Simulation summary

Crystal & Symmetry & System & Theory & Vacuum work function [eV] \\
\hline
SnRuLa$_3$ & - & slab model of the (010) surface, thickness ≈ 7 Å, indices referred to the ordered cell & r2SCAN meta-GGA & 2.15 \\
MoCoNi2Si5 & Imm2 & (010) surface, 5.7 Å film & HSE06 hybrid DFT & 4.72 \\
Al$_2$MnGe & Cmcm & (001) surface, 3.9 Å slab & DFT-LDA & 3.82 \\
SnWNbS$_6$ & Cm & 2D sheet, number of layers: 1 & r2SCAN+D3(BJ)-ATM & 5.87 \\